formula & space group & case & method & remark & result \\
\hline
Mg2Sn2As3P & C2 & temperature: 300, mass of: Mg, mass: 118.7 & Boltzmann equation in r2SCAN, with Mg's mass set to 118.7 & - & mean lattice thermal conductivity at 300 K by the Boltzmann equation in r2SCAN, with one element's mass changed 12.93 W/(m K); lattice thermal conductivity in its best direction at 300 K by the Boltzmann equation in r2SCAN, with one element's mass changed 14.42 W/(m K); lattice thermal conductivity in its worst direction at 300 K by the Boltzmann equation in r2SCAN, with one element's mass changed 12.04 W/(m K); ratio of the best direction's lattice thermal conductivity to the worst's at 300 K by the Boltzmann equation in r2SCAN, with one element's mass changed 1.20; mean lattice thermal conductivity with one isotope of each element at 300 K by the Boltzmann equation in r2SCAN, with one element's mass changed 13.44 W/(m K); mean width of the phonons, as a share of their frequency, at 300 K by the Boltzmann equation in r2SCAN, with one element's mass changed 0.89 % \\
MgCd2ZnS4 & I-4 & temperature: 300, mass of: S, mass: 79.0 & Boltzmann equation in r2SCAN+rVV10, with S's mass set to 79 & - & mean lattice thermal conductivity at 300 K by the Boltzmann equation in r2SCAN, with one element's mass changed 6.58 W/(m K); lattice thermal conductivity in its best direction at 300 K by the Boltzmann equation in r2SCAN, with one element's mass changed 6.76 W/(m K); lattice thermal conductivity in its worst direction at 300 K by the Boltzmann equation in r2SCAN, with one element's mass changed 6.21 W/(m K); ratio of the best direction's lattice thermal conductivity to the worst's at 300 K by the Boltzmann equation in r2SCAN, with one element's mass changed 1.09; mean lattice thermal conductivity with one isotope of each element at 300 K by the Boltzmann equation in r2SCAN, with one element's mass changed 6.70 W/(m K); mean width of the phonons, as a share of their frequency, at 300 K by the Boltzmann equation in r2SCAN, with one element's mass changed 1.12 % \\
KNbO2(SeO4)·H2O & P21/c & temperature: 300, mass of: Nb, mass: 50.9 & Boltzmann equation in r2SCAN, with Nb's mass set to 50.9 & - & mean lattice thermal conductivity at 300 K by the Boltzmann equation in r2SCAN, with one element's mass changed 1.26 W/(m K); lattice thermal conductivity in its best direction at 300 K by the Boltzmann equation in r2SCAN, with one element's mass changed 1.33 W/(m K); lattice thermal conductivity in its worst direction at 300 K by the Boltzmann equation in r2SCAN, with one element's mass changed 1.12 W/(m K); ratio of the best direction's lattice thermal conductivity to the worst's at 300 K by the Boltzmann equation in r2SCAN, with one element's mass changed 1.19; mean lattice thermal conductivity with one isotope of each element at 300 K by the Boltzmann equation in r2SCAN, with one element's mass changed 1.26 W/(m K); mean width of the phonons, as a share of their frequency, at 300 K by the Boltzmann equation in r2SCAN, with one element's mass changed 5.40 % \\
AgAlSeS & Cc & temperature: 300, mass of: Ag, mass: 65.0 & Boltzmann equation in r2SCAN+rVV10, with Ag's mass set to 65 & - & mean lattice thermal conductivity at 300 K by the Boltzmann equation in r2SCAN, with one element's mass changed 0.90 W/(m K); lattice thermal conductivity in its best direction at 300 K by the Boltzmann equation in r2SCAN, with one element's mass changed 1.02 W/(m K); lattice thermal conductivity in its worst direction at 300 K by the Boltzmann equation in r2SCAN, with one element's mass changed 0.84 W/(m K); ratio of the best direction's lattice thermal conductivity to the worst's at 300 K by the Boltzmann equation in r2SCAN, with one element's mass changed 1.21; mean lattice thermal conductivity with one isotope of each element at 300 K by the Boltzmann equation in r2SCAN, with one element's mass changed 0.90 W/(m K); mean width of the phonons, as a share of their frequency, at 300 K by the Boltzmann equation in r2SCAN, with one element's mass changed 4.60 % \\
CdMnGa4S8 & P-4 & temperature: 300, mass of: Cd, mass: 65.4 & Boltzmann equation in r2SCAN+rVV10, with Cd's mass set to 65.4 & without scattering by spins & mean lattice thermal conductivity at 300 K by the Boltzmann equation in r2SCAN, with one element's mass changed 9.03 W/(m K); lattice thermal conductivity in its best direction at 300 K by the Boltzmann equation in r2SCAN, with one element's mass changed 10.83 W/(m K); lattice thermal conductivity in its worst direction at 300 K by the Boltzmann equation in r2SCAN, with one element's mass changed 8.14 W/(m K); ratio of the best direction's lattice thermal conductivity to the worst's at 300 K by the Boltzmann equation in r2SCAN, with one element's mass changed 1.33; mean lattice thermal conductivity with one isotope of each element at 300 K by the Boltzmann equation in r2SCAN, with one element's mass changed 9.15 W/(m K); lattice thermal conductivity along a at 300 K by the Boltzmann equation in r2SCAN, with one element's mass changed 8.14 W/(m K) \\
Cu3Ga3SiSe8 & P-4 & temperature: 300, mass of: Se, mass: 127.6 & Boltzmann equation in r2SCAN, with Se's mass set to 127.6 & - & mean lattice thermal conductivity at 300 K by the Boltzmann equation in r2SCAN, with one element's mass changed 6.55 W/(m K); lattice thermal conductivity in its best direction at 300 K by the Boltzmann equation in r2SCAN, with one element's mass changed 7.19 W/(m K); lattice thermal conductivity in its worst direction at 300 K by the Boltzmann equation in r2SCAN, with one element's mass changed 6.23 W/(m K); ratio of the best direction's lattice thermal conductivity to the worst's at 300 K by the Boltzmann equation in r2SCAN, with one element's mass changed 1.15; mean lattice thermal conductivity with one isotope of each element at 300 K by the Boltzmann equation in r2SCAN, with one element's mass changed 6.68 W/(m K); mean width of the phonons, as a share of their frequency, at 300 K by the Boltzmann equation in r2SCAN, with one element's mass changed 1.22 % \\
Zn2Ge2AsP3 & C2 & temperature: 300, grain: 50, mass of: Zn, mass: 24.3 & Boltzmann equation in r2SCAN+rVV10, with Zn's mass set to 24.3 & - & mean lattice thermal conductivity at 300 K by the Boltzmann equation in r2SCAN, with one element's mass changed 31.49 W/(m K); lattice thermal conductivity in its best direction at 300 K by the Boltzmann equation in r2SCAN, with one element's mass changed 32.70 W/(m K); lattice thermal conductivity in its worst direction at 300 K by the Boltzmann equation in r2SCAN, with one element's mass changed 29.94 W/(m K); ratio of the best direction's lattice thermal conductivity to the worst's at 300 K by the Boltzmann equation in r2SCAN, with one element's mass changed 1.09; mean lattice thermal conductivity with one isotope of each element at 300 K by the Boltzmann equation in r2SCAN, with one element's mass changed 33.06 W/(m K); mean width of the phonons, as a share of their frequency, at 300 K by the Boltzmann equation in r2SCAN, with one element's mass changed 0.68 % \\
CuCdGaS3 & Cm & temperature: 300, mass of: Cd, mass: 65.0 & Boltzmann equation in r2SCAN, with Cd's mass set to 65 & - & mean lattice thermal conductivity at 300 K by the Boltzmann equation in r2SCAN, with one element's mass changed 6.72 W/(m K); lattice thermal conductivity in its best direction at 300 K by the Boltzmann equation in r2SCAN, with one element's mass changed 7.70 W/(m K); lattice thermal conductivity in its worst direction at 300 K by the Boltzmann equation in r2SCAN, with one element's mass changed 5.84 W/(m K); ratio of the best direction's lattice thermal conductivity to the worst's at 300 K by the Boltzmann equation in r2SCAN, with one element's mass changed 1.32; mean lattice thermal conductivity with one isotope of each element at 300 K by the Boltzmann equation in r2SCAN, with one element's mass changed 6.78 W/(m K); mean width of the phonons, as a share of their frequency, at 300 K by the Boltzmann equation in r2SCAN, with one element's mass changed 2.77 % \\
LiNbO3-type ZnSnO3 & R3c & temperature: 300, mass of: Zn, mass: 6.9 & Boltzmann equation in r2SCAN, with Zn's mass set to 6.9 & - & mean lattice thermal conductivity at 300 K by the Boltzmann equation in r2SCAN, with one element's mass changed 11.97 W/(m K); lattice thermal conductivity in its best direction at 300 K by the Boltzmann equation in r2SCAN, with one element's mass changed 12.82 W/(m K); lattice thermal conductivity in its worst direction at 300 K by the Boltzmann equation in r2SCAN, with one element's mass changed 11.54 W/(m K); ratio of the best direction's lattice thermal conductivity to the worst's at 300 K by the Boltzmann equation in r2SCAN, with one element's mass changed 1.11; mean lattice thermal conductivity with one isotope of each element at 300 K by the Boltzmann equation in r2SCAN, with one element's mass changed 12.16 W/(m K); mean width of the phonons, as a share of their frequency, at 300 K by the Boltzmann equation in r2SCAN, with one element's mass changed 1.85 % \\
Na2TeO3 & P21/c & temperature: 300, mass of: Na, mass: 87.6 & Boltzmann equation in r2SCAN, with Na's mass set to 87.6 & - & mean lattice thermal conductivity at 300 K by the Boltzmann equation in r2SCAN, with one element's mass changed 1.37 W/(m K); lattice thermal conductivity in its best direction at 300 K by the Boltzmann equation in r2SCAN, with one element's mass changed 1.43 W/(m K); lattice thermal conductivity in its worst direction at 300 K by the Boltzmann equation in r2SCAN, with one element's mass changed 1.27 W/(m K); ratio of the best direction's lattice thermal conductivity to the worst's at 300 K by the Boltzmann equation in r2SCAN, with one element's mass changed 1.12; mean lattice thermal conductivity with one isotope of each element at 300 K by the Boltzmann equation in r2SCAN, with one element's mass changed 1.37 W/(m K); mean width of the phonons, as a share of their frequency, at 300 K by the Boltzmann equation in r2SCAN, with one element's mass changed 5.23 % \\
FeSi-type OsSi & P213 & temperature: 300, grain: 20, mass of: Os, mass: 101.1 & Boltzmann equation in r2SCAN, with Os's mass set to 101.1 & - & mean lattice thermal conductivity at 300 K by the Boltzmann equation in r2SCAN, with one element's mass changed 18.87 W/(m K); lattice thermal conductivity in its best direction at 300 K by the Boltzmann equation in r2SCAN, with one element's mass changed 18.87 W/(m K); lattice thermal conductivity in its worst direction at 300 K by the Boltzmann equation in r2SCAN, with one element's mass changed 18.87 W/(m K); ratio of the best direction's lattice thermal conductivity to the worst's at 300 K by the Boltzmann equation in r2SCAN, with one element's mass changed 1.00; mean lattice thermal conductivity with one isotope of each element at 300 K by the Boltzmann equation in r2SCAN, with one element's mass changed 19.10 W/(m K); mean width of the phonons, as a share of their frequency, at 300 K by the Boltzmann equation in r2SCAN, with one element's mass changed 0.54 % \\
NaTa3O8 & Ibam & temperature: 300, mass of: Na, mass: 107.9 & Boltzmann equation in r2SCAN, with Na's mass set to 107.9 & - & mean lattice thermal conductivity at 300 K by the Boltzmann equation in r2SCAN, with one element's mass changed 2.70 W/(m K); lattice thermal conductivity in its best direction at 300 K by the Boltzmann equation in r2SCAN, with one element's mass changed 3.55 W/(m K); lattice thermal conductivity in its worst direction at 300 K by the Boltzmann equation in r2SCAN, with one element's mass changed 2.25 W/(m K); ratio of the best direction's lattice thermal conductivity to the worst's at 300 K by the Boltzmann equation in r2SCAN, with one element's mass changed 1.58; mean lattice thermal conductivity with one isotope of each element at 300 K by the Boltzmann equation in r2SCAN, with one element's mass changed 2.70 W/(m K); mean width of the phonons, as a share of their frequency, at 300 K by the Boltzmann equation in r2SCAN, with one element's mass changed 3.56 % \\
chalcopyrite CuAlS2 & - & temperature: 300, mass of: Cu, mass: 107.9 & Boltzmann equation in r2SCAN, with Cu's mass set to 107.9 & - & mean lattice thermal conductivity at 300 K by the Boltzmann equation in r2SCAN, with one element's mass changed 5.74 W/(m K); lattice thermal conductivity in its best direction at 300 K by the Boltzmann equation in r2SCAN, with one element's mass changed 6.01 W/(m K); lattice thermal conductivity in its worst direction at 300 K by the Boltzmann equation in r2SCAN, with one element's mass changed 5.60 W/(m K); ratio of the best direction's lattice thermal conductivity to the worst's at 300 K by the Boltzmann equation in r2SCAN, with one element's mass changed 1.07; mean lattice thermal conductivity with one isotope of each element at 300 K by the Boltzmann equation in r2SCAN, with one element's mass changed 5.77 W/(m K); mean width of the phonons, as a share of their frequency, at 300 K by the Boltzmann equation in r2SCAN, with one element's mass changed 2.48 % \\
Cu2CdSnTe3S & Cm & temperature: 300, mass of: Te, mass: 32.1 & Boltzmann equation in r2SCAN+rVV10, with Te's mass set to 32.1 & - & mean lattice thermal conductivity at 300 K by the Boltzmann equation in r2SCAN, with one element's mass changed 5.44 W/(m K); lattice thermal conductivity in its best direction at 300 K by the Boltzmann equation in r2SCAN, with one element's mass changed 5.95 W/(m K); lattice thermal conductivity in its worst direction at 300 K by the Boltzmann equation in r2SCAN, with one element's mass changed 4.80 W/(m K); ratio of the best direction's lattice thermal conductivity to the worst's at 300 K by the Boltzmann equation in r2SCAN, with one element's mass changed 1.24; mean lattice thermal conductivity with one isotope of each element at 300 K by the Boltzmann equation in r2SCAN, with one element's mass changed 5.53 W/(m K); mean width of the phonons, as a share of their frequency, at 300 K by the Boltzmann equation in r2SCAN, with one element's mass changed 1.70 % \\
MgHgSi2P4 & I-4 & temperature: 300, grain: 20, mass of: Hg, mass: 24.3 & Boltzmann equation in r2SCAN, with Hg's mass set to 24.3 & - & mean lattice thermal conductivity at 300 K by the Boltzmann equation in r2SCAN, with one element's mass changed 16.58 W/(m K); lattice thermal conductivity in its best direction at 300 K by the Boltzmann equation in r2SCAN, with one element's mass changed 17.09 W/(m K); lattice thermal conductivity in its worst direction at 300 K by the Boltzmann equation in r2SCAN, with one element's mass changed 16.33 W/(m K); ratio of the best direction's lattice thermal conductivity to the worst's at 300 K by the Boltzmann equation in r2SCAN, with one element's mass changed 1.05; mean lattice thermal conductivity with one isotope of each element at 300 K by the Boltzmann equation in r2SCAN, with one element's mass changed 16.71 W/(m K); mean width of the phonons, as a share of their frequency, at 300 K by the Boltzmann equation in r2SCAN, with one element's mass changed 0.87 % \\
SrLa2Te4 & I-42d & temperature: 300, mass of: Sr, mass: 138.9 & Boltzmann equation in r2SCAN, with Sr's mass set to 138.9 & - & mean lattice thermal conductivity at 300 K by the Boltzmann equation in r2SCAN, with one element's mass changed 1.01 W/(m K); lattice thermal conductivity in its best direction at 300 K by the Boltzmann equation in r2SCAN, with one element's mass changed 1.01 W/(m K); lattice thermal conductivity in its worst direction at 300 K by the Boltzmann equation in r2SCAN, with one element's mass changed 1.01 W/(m K); ratio of the best direction's lattice thermal conductivity to the worst's at 300 K by the Boltzmann equation in r2SCAN, with one element's mass changed 1.01; mean lattice thermal conductivity with one isotope of each element at 300 K by the Boltzmann equation in r2SCAN, with one element's mass changed 1.02 W/(m K); mean width of the phonons, as a share of their frequency, at 300 K by the Boltzmann equation in r2SCAN, with one element's mass changed 1.96 % \\